Computed values

gaseous SnBr3, name: tin tribromide
functional: G0W0@ωB97X-D3(BJ)//ωB97X-D3(BJ)
remark: not checked against measurements
binding energy of occupied level 1, counted from the highest, with levels of like energy grouped: 9.2 eV
binding energy of occupied level 2, counted from the highest, with levels of like energy grouped: 11.0 eV
binding energy of occupied level 3, counted from the highest, with levels of like energy grouped: 11.2 eV
binding energy of occupied level 4, counted from the highest, with levels of like energy grouped: 11.4 eV
binding energy of occupied level 5, counted from the highest, with levels of like energy grouped: 11.7 eV
binding energy of occupied level 6, counted from the highest, with levels of like energy grouped: 12.1 eV

wolfram (Im-3m), periodically ordered alloy containing 1 Ti_W per 16 W lattice sites, neutral W15Ti cell of symmetry Pm-3m, in tension along [100], other stresses relaxed
functional: RPBE
true tensile stress at 1% strain: 3.79 GPa
true tensile stress at 2.5% strain: 9.01 GPa
true tensile stress at 5% strain: 16.1 GPa
true tensile stress at 7.5% strain: 21.4 GPa
true tensile stress at 10% strain: 25.0 GPa
true tensile stress at 12.5% strain: 27.4 GPa

reaction Rh(C2H4)2(acac)* → Rh(C2H4)2* + acac* on Rh(211) precovered with 7.3 CO per nm², 1.78 nm² cell, acac: acetylacetonate
functional: RPBE//rev-vdW-DF2
remark: the barrier may be far too high, as the path may not begin at the reactant's lowest pose; a lower path may have been missed; the reactant is unbound in this method, so this means little
activation energy from the adsorbed reactant: 1.92 eV

4H-carborundum (P6_3mc), vanadium replacing Si complexed with a Si-on-C antisite, 4H polytype, charge +2, spin 1/2, on the hexagonal site of C and the hexagonal site of Si, about Cs symmetry, nucleus: Si with 4 C at 1.86 to 1.93 Å and 1 V at 2.64 Å, 2.64 Å from the atom with the most spin
functional: r2SCAN on HSE06 geometries
spin density integrated over the atom's Voronoi cell: 0.014 electrons

Ge dangling bond backed by two Si and one Ge near the interface of SiO2 on relaxed Si0.75Ge0.25(001), 0.9 Å into the Si0.75Ge0.25 from interface 1, total charge 0, reaction: Ge• + H2 → Ge-H + H
functional: hybrid DFT (HSE06)
remark: one path at one site in one model; an end point may not be fully relaxed; this method missed its lab check
reaction energy at infinite separation of reactants and products: 1.27 eV

zinc in place of an tantalum atom in amorphous Ru37Ta37N26, mean over sites
functional: RPBE on r2SCAN geometries
remark: not checked against measurements; a learned potential made the glass; only 2 sites gave a value; sites were chosen for an easy hop of the host's atom
binding energy to a neighboring Ta vacancy (positive = attractive): -0.29 eV

product adduct W(N(CH3)2)Cl5···Al(N(CH3)2)2Cl of the gas-phase ligand exchange between WCl6 and Al(N(CH3)2)3, singlet
functional: PBE0-D3(BJ)//ωB97X-D3(BJ)
remark: not checked against measurements
H_rel (298 K, separated reactants as zero): -168.7 kJ mol⁻¹

O2 adsorbed on graphite(0001), coverage 0.77 per nm², intact
functional: RPBE-D3//r2SCAN+rVV10
remark: not checked against measurements
adsorption energy, defined as E(adsorbate/surface) − E(surface) − E(free adsorbate): -0.10 eV

WC (P-6m2), free-standing 1.86 nm diameter [2-1-10] nanowire, 76 atoms per repeat, as W38C38, 300 K, current along the wire
functional: RPBE on rescaled r2SCAN geometries
remark: not checked against measurements
G_ball: 16.6 G₀
Sharvin conductance per unit area: 0.467 ×10¹⁵ S/m²
ballistic conductance per unit area relative to bulk: 1.70
bulk-normalized conductivity (CRTA, same τ as bulk): 1.18
majority-spin fraction of the ballistic conductance: 50 %

GaAl3P4 (P-43m), Sn on Al's site, an ordered alloy
functional: hybrid DFT (HSE06)
nearest-neighbour Sn–P distance, charge state +1: 2.49 angstrom
Δr(Sn) from the lattice site, q = +1: 0.00 angstrom

a single Na adatom on monolayer MoSe2
functional: r2SCAN+rVV10
remark: may depend on the cell and k-mesh
minimum adatom–Se distance at the TS of the lowest-barrier hop: 2.78 angstrom
adatom height at the transition state of the easiest hop, relative to the clean surface's outermost atom: 2.18 angstrom
Bader charge in the transition state (TS) of the easiest hop: 0.89 e
magnitude of the adatom's Hirshfeld magnetic moment (spin only) at the easiest hop's transition state: 0.02 Bohr magnetons

bare tetragonal SrTiO3(001), TiO2-ended, ordered monolayer of C6H6O (R-OH → RO* + H*, R = phenyl, H* on a surface anion)
functional: BEEF-vdW on rev-vdW-DF2 geometries
remark: this kind of calculation missed its lab check
molecular areal density of lowest energy per molecule (candidates 2.2, 3.3 and 4.95): 2.20 molecules/nm²